Computed values

Compound  Space group  System  Method  Remark  Result
W-Ru-Cu compound WRuCu  I4mm, #107  +2% biaxial strain in the (110) plane, other dimensions held  MACE-MPA-0 (machine-learned potential)  -  energy relative to the unstrained cell 19.46 meV/atom; mean in-plane stress, positive in tension 10.54 GPa
GaAl<sub>3</sub>N<sub>2</sub>P<sub>2</sub>  P3m1, #156  +1.5% biaxial strain in the (11-20) plane  OFR2  -  energy relative to the unstrained cell 4.942 meV/atom; mean in-plane stress, positive in tension 3.404 GPa
MgIn2S4  P63mc  +0.5% uniaxial strain along [1-100]  SevenNet-l3i5+D3(BJ) (machine-learned potential)  -  energy relative to the unstrained cell 0.081 meV/atom; uniaxial stress, positive in tension 0.230 GPa
Sr-Pt-Au compound Sr<sub>6</sub>Pt<sub>2</sub>Au  P-31m, #162  +1.2% biaxial strain in the (0001) plane  GGA-PBEsol  -  energy relative to the unstrained cell 1.541 meV/atom; mean in-plane stress, positive in tension 0.526 GPa
Ga2CrTeO8  Cmmm  +2.4% biaxial strain in the (001) plane, other dimensions held  r²SCAN  doubtful: two programs disagree under PBEsol  energy relative to the unstrained cell 15.64 meV/atom
Hf-W-Al-Ga compound Hf<sub>2</sub>WAl<sub>2</sub>Ga  C2/m, #12  +4.5% shear strain between [001] and [010]  PET-MAD-S 1.6 (machine-learned potential)  -  energy relative to the unstrained cell 8.526 meV/atom; shear stress 3.575 GPa
Sn4SiCGe4  P1  +0.5% biaxial strain in the (001) plane  GFN1-xTB (tight binding)  -  energy relative to the unstrained cell 0.418 meV/atom; mean in-plane stress, positive in tension 0.588 GPa
In3Al2As2Sb3  Cm  -1% biaxial strain in the (001) plane  r²SCAN  -  energy relative to the unstrained cell 1.776 meV/atom; mean in-plane stress, positive in tension -0.949 GPa
LaSc<sub>3</sub>As<sub>4</sub>Se<sub>4</sub>  Pm, #6  +2.25% biaxial strain in the (010) plane, other dimensions held  PET-MAD-S 1.6 (machine-learned potential)  -  energy relative to the unstrained cell 9.064 meV/atom; mean in-plane stress, positive in tension 2.757 GPa
Rh-Cu-Al compound RhCu<sub>2</sub>Al<sub>4</sub>  Cmmm, #65  +2% biaxial strain in the (001) plane, other dimensions held  PET-OMat-S (machine-learned potential)  -  energy relative to the unstrained cell 10.64 meV/atom; mean in-plane stress, positive in tension 5.593 GPa
hafnium zirconium titanium selenide HfZrTiSe<sub>6</sub>  Cm, #8  +2% uniaxial strain along [100], other dimensions held  r2SCAN+D3(BJ)  -  energy relative to the unstrained cell 3.434 meV/atom; uniaxial stress, positive in tension 2.373 GPa
lanthanum palladium oxide La<sub>4</sub>PdO<sub>7</sub>  C2/m, #12  -1.5% uniaxial strain along [100]  MACE-MPA-0+D3(BJ) (machine-learned potential)  -  energy relative to the unstrained cell 1.575 meV/atom; uniaxial stress, positive in tension -2.172 GPa
Ga<sub>4</sub>TeSe<sub>3</sub>  Cm, #8  +0.8% uniaxial strain along [010]  PET-OMat-S+D3(BJ) (machine-learned potential)  -  energy relative to the unstrained cell 0.390 meV/atom; uniaxial stress, positive in tension 0.591 GPa
beryllium copper lead selenide BeCu<sub>2</sub>PbSe<sub>4</sub>  Ama2, #40  +1.5% shear strain between [010] and [001]  SevenNet-l3i5 (machine-learned potential)  -  energy relative to the unstrained cell 0.262 meV/atom; shear stress 0.242 GPa
magnesium carbide MgC<sub>2</sub>  P4<sub>2</sub>/mnm, #136  +0.75% biaxial strain in the (110) plane  PET-MAD-S 1.6 (machine-learned potential)  -  energy relative to the unstrained cell 0.906 meV/atom; mean in-plane stress, positive in tension 1.467 GPa
D019 Fe3Ga  P63/mmc  -1.5% biaxial strain in the (0001) plane  GGA-PBEsol  doubtful  energy relative to the unstrained cell 6.886 meV/atom
BaYAgSe3  Cmcm  +2% biaxial strain in the (001) plane  GGA-PBEsol  -  energy relative to the unstrained cell 6.113 meV/atom; mean in-plane stress, positive in tension 1.942 GPa
copper niobium oxide CuNbO<sub>3</sub>  C2/m, #12  +4.5% uniaxial strain along [100], other dimensions held  SevenNet-0 (machine-learned potential)  -  energy relative to the unstrained cell 6.894 meV/atom; uniaxial stress, positive in tension 3.441 GPa
trippkeite CuAs<sub>2</sub>O<sub>4</sub>  -  +1.5% biaxial strain in the (110) plane, other dimensions held  PET-OMat-S+D3(BJ) (machine-learned potential)  -  energy relative to the unstrained cell 2.158 meV/atom; mean in-plane stress, positive in tension 1.466 GPa
zircon-type ScPO<sub>4</sub>  -  +2.4% uniaxial strain along [100], other dimensions held  r²SCAN  -  energy relative to the unstrained cell 4.623 meV/atom; uniaxial stress, positive in tension 6.250 GPa
Cd<sub>5</sub>BeS<sub>3</sub>Te<sub>3</sub>  Cm, #8  -3.6% biaxial strain in the (001) plane  r²SCAN  doubtful  energy relative to the unstrained cell 16.68 meV/atom
MgZr2Pt9  P4/mmm  -1% biaxial strain in the (110) plane  PET-MAD-S 1.6 (machine-learned potential)  -  energy relative to the unstrained cell 2.944 meV/atom; mean in-plane stress, positive in tension -2.996 GPa
sodium lithium gold bromide NaLi<sub>3</sub>Au<sub>4</sub>Br<sub>8</sub>  R-3m, #166  +2.4% biaxial strain in the (0001) plane, other dimensions held  GGA-PBEsol  -  energy relative to the unstrained cell 2.226 meV/atom; mean in-plane stress, positive in tension 0.551 GPa
In2Ga3Al2P7  R3m  +0.75% uniaxial strain along [1-100]  MACE-MPA-0 (machine-learned potential)  -  energy relative to the unstrained cell 0.406 meV/atom; uniaxial stress, positive in tension 0.773 GPa